Simulation summary

## RuNi (P3m1)
revTPSS results
net moment: 0.11 μB per atom

## CeY (R-3m, no. 166)
DFT-PBEsol results
net moment: 0.42 μB per atom